First-principles data

Crystal & Space group & Case & Theory & Valence band maximum below the vacuum level [eV] \\
\hline
SnSi2 & Imm2 & (0 1 0)-oriented surface, 12.3-Å-thick slab passivated with hydrogen & HSE06@PBE & 4.74 \\